formula & system & functional & remark & result \\
\hline
amorphous oxide of Ga and Zn in the atomic ratio 1:1 & Zn atom (bonded to 4 O; 3.61 Å from the defect) at interstitial H (charge -1; as a hydroxyl; nearest metals Zn at 2.3 Å, Zn at 2.5 Å, Zn at 2.6 Å, Zn at 2.6 Å and Ga at 2.8 Å) & LAK on r2SCAN geometries & such values missed their lab check; a learned potential made the glass; metals trap two of the electrons & ⁶⁷Zn quadrupole coupling constant (C_Q) 20.5 MHz \\
reconstructed clean C54-TiSi$_2$(001) after adsorption of 11.5 I per nm² & in-plane supercell area: 1.57 nm2 & r2SCAN+rVV10 & a rebuilt layer, which a real surface needn't reach & q_I from Bader charge analysis, averaged over added I with 1 Si in the first coordination shell -0.48 e; mean I-Si bond distance for added I coordinated to 1 Si 2.491 Å \\
amorphous oxide of In and Zn in the atomic ratio 5:1 & O atom (of a hydroxyl; neighbours In at 2.10 Å (which has 5 O), In at 2.23 Å (5 O), In at 2.36 Å (6 O); H at 1.018 Å; 1.02 Å from the defect) at an O vacancy holding two H (charge +2; as one H on metal and a hydroxyl; the missing O was bonded to 2 In and 1 Zn; nearest metals Zn at 1.9 Å, In at 2.3 Å, In at 2.5 Å, Zn at 2.7 Å and In at 3.4 Å) & r2SCAN & such values missed their lab check; a learned potential made the glass; the sign means little, as η is near 1 & nuclear quadrupole coupling constant C_Q of ¹⁷O -3.52 MHz; η$_Q$ 0.95 \\
amorphous In-Ga-Zn oxide (In:Ga:Zn = 10:1:1) & In atom (bonded to 5 O at 2.08 to 2.25 Å), defect-free, quenched sample 5 & HSE06 on r2SCAN geometries & such values missed their lab check, which had only other elements; a learned potential made the glass & QCC C_Q for In-115 319 MHz \\
amorphous oxide of In and Ga in the atomic ratio 3:1 & O atom (bonded to 4 In; 3.35 Å from the defect) at an O vacancy holding two H (charge 0; as two H on metals; the missing O was bonded to 4 In; nearest metals In at 2.2 Å, In at 2.2 Å, In at 2.2 Å, In at 2.4 Å and In at 3.7 Å) & r2SCAN & such values missed their lab check; a learned potential made the glass & nuclear quadrupole coupling constant C_Q of ¹⁷O -2.17 MHz; η$_Q$ 0.50 \\
Si(100)-(2×1), with one H on each dimer atom & reaction Si-H* + LaCp3 → Si-La(C5H5)2* + CpH (ligand exchange on a hydrogen-ended surface), 1.18 nm² cell & RPBE//r2SCAN+rVV10 & not checked against measurements & E$_{act}$ (adsorbed reactants → TS) 1.22 eV; E(TS) − E(separated reactants) 1.70 eV; reverse barrier from the adsorbed products 0.10 eV; overall ΔE‡ including the desorption step (greatest rise from any state to any that follows it) 1.70 eV \\
missing Ge atom close to the SiO$_2$/Ge(001) heterointerface & 4.9 Å into the Ge from interface 1, Ge coordination 4 & r2SCAN & one site in one model; a nearby site is lower; a lower state of another sort isn't counted; not converged with the cell's size; the same calculation in HSE06 missed its lab check & effective electron correlation energy, U_eff, of the defect in charge state -3 0.27 eV \\
amorphous In-Ga oxide (In:Ga = 1:5) & Ga atom (bonded to 6 O; 3.74 Å from the defect) at an O vacancy holding one H (charge -1; as H on metal; the missing O was bonded to 1 In and 2 Ga; nearest metals Ga at 1.6 Å, Ga at 2.0 Å, In at 2.2 Å, Ga at 3.3 Å and Ga at 3.3 Å) & r2SCAN & such values missed their lab check; a learned potential made the glass; metals trap two of the electrons, and in HSE06 such forms are almost never as stable as charge +1 & C_Q(⁷¹Ga) 7.8 MHz; η$_Q$ 0.22 \\
aqueous reaction of water with the GaN model cluster GaCl$_2$(H$_2$O)-NHGa(OH)$_2$(H$_2$O) that breaks the Ga–N bond & neat H₂O, hydrolytic route, 3 added explicit H₂O & PBE0-D3(BJ)/SMD//B3LYP-D4 & this method missed its lab check; the metal has fewer neighbors than in many solids, so may react far more easily than its film; the metal may hold too few waters; ωB97M-V's barriers on metals are below measured ones; forms with a further bridge, which can be much lower, were left out & Δ‡G at 25 °C (greatest increase from the reactants or any preceding local minimum) 53.4 kJ/mol; common logarithm of the transition-state theory (TST) rate per bond per second in pure water at 25 °C 3.4 \\
Th diffusion in Ir (bulk) & - & r2SCAN & this method missed its lab check & migration energy of the substitutional thorium–iridium vacancy complex 2.54 eV \\
surface-hydroxylated m-ZrO$_2$(-111) (4.5 OH_br/nm²) & surface Zr atom (bonded to 6 O, and to N of the adsorbate; 1.5 Å below the adsorbate-free surface's top heavy atom) beside the adsorbed product of the step O-Hf(NEtMe)3* + H2O → O-Hf(NEtMe)2(OH)* + HNEtMe (earlier: Hf(NEtMe)4 binds at O-H and loses NEtMe as HNEtMe), coverage 0.75 × 10¹⁴ cm⁻² & r2SCAN ΔSCF on r2SCAN+rVV10 geometries & its lab check passed, but had no case like this; the product may have lower forms; less sure for a transition metal in a compound & Zr 3d5/2 core-level shift with respect to the substrate line -0.06 eV; Zr 3d5/2 core-level shift excluding final-state screening, relative to the same line of the substrate -0.06 eV; ΔBE_final(Zr 3d5/2) vs. substrate peak 0.00 eV \\
the aqueous cleavage of the Si-Br bond of Si(SiH3)3-Br (a cluster model of silicon after a halogen's etch) by OH⁻ & 2 further explicit waters, etchant at 1 mol/L, direct path with no adduct & ωB97M-V/SMD//B3LYP-D4 & this method missed its lab check; rough, as its top isn't a saddle & Δ‡G at 25 °C (greatest increase from the reactants or any preceding local minimum) 32.3 kJ/mol; log10(k$_{Eyring}$/s⁻¹) per bond at 25 °C with 1 mol/L etchant 7.1; common logarithm of the per-bond second-order rate constant k$_2$ in L mol⁻¹ s⁻¹ (Eyring theory, 25 °C, infinite dilution) 7.1 \\
orthorhombic (Pca2_1) Hf$_{0.5}$Zr$_{0.5}$O$_2$(001) ferroelectric capacitor with Ir(110) electrodes at zero bias & 8-cation-layer film, cation-ordered, fcc Ir electrodes strained to the film's lattice, monodomain, sharp interfaces, polarization referenced to the cubic fluorite phase & TASK on r2SCAN+rVV10 geometries & the same calculation in r2SCAN+rVV10 missed its lab check; includes any change in the interface's bonding & change in electron barrier height on polarisation reversal (pointing away from the electrode minus towards it) -0.39 eV \\
amorphous oxide with a metal composition of In:Ga:Zn = 5:1:6 & O atom (bonded to 2 In and 2 Zn at 1.97 to 2.19 Å), undefected host, quenched structure no. 6 & r2SCAN & such values missed their lab check; a learned potential made the glass; the sign means little, as η is near 1 & nuclear quadrupole coupling constant C_Q of ¹⁷O -2.50 MHz; η$_Q$ 0.94 \\
reaction Ru(cymene)(chd)* → Ru(cymene)* + chd* on Ru(0001) precovered with 7.5 O per nm² & 1.59 nm² cell, chd: 1,3-cyclohexadiene, cymene: p-cymene & harmonic transition-state theory on optB88-vdW//rev-vdW-DF2 & the same calculation in rev-vdW-DF2 missed its lab check on clean surfaces' barriers; the path may rise further; only an estimate, as no saddle converged; may be too fast, as any rise to the separated fragments isn't counted & log10(s$_r$) at 300 °C, with s$_r$ the reactive sticking coefficient without blocking by the layer -0.6 \\
subsurface hydrogen occupying an interstitial position in Pt(111) & least strongly bound atom of the H adlayer (10.6 nm⁻², 5 per cell), lowest-energy site at a depth of up to 2.15 Å, other adatoms remaining on the surface & rev-vdW-DF2 & - & frozen-host frequency of the lowest-lying of the three vibrational modes of the hydrogen atom 503 cm-1; second lowest of the three H normal-mode frequencies in a rigid host 617 cm-1; highest of three vibrational eigenfrequencies with only the H atom free to move 1050 cm-1 \\